Computed values

[r2SCAN+rVV10] gamma-indium monoselenide (#160): density ρ = 5.47 g/cm^3, E_hull (compound itself excluded from the hull) = -42 meV atom⁻¹, cohesive energy (E_coh) = 3.33 eV atom⁻¹; vs observed: density 5.59 g/cm³ (rhombohedral)
[r2SCAN+rVV10] tetragonal LiCuO (#123): magnetic moment = 0.00 μB per atom
[r2SCAN] trigonal europium(II) phosphate (Eu3(PO4)2) (#147): E_form = -2.96 eV atom⁻¹
[r2SCAN] Na2ThF6 (P321): density ρ = 5.54 g/cm^3, E_hull (compound itself excluded from the hull) = -34 meV atom⁻¹, cohesive energy (E_coh) = 5.32 eV atom⁻¹
[r2SCAN] trigonal La2Pt2SiAs (#164): magnetic moment = 0.00 μB per atom
[PBE] cubic CoScTe (#216): calculated energy band gap = 0.89 eV
[r2SCAN] monoclinic Li11Fe4N8 (#5): calculated energy band gap = 0.00 eV
[r2SCAN] rhombohedral LaMgCu2 (#166): average volume per atom = 20.9 Å3/atom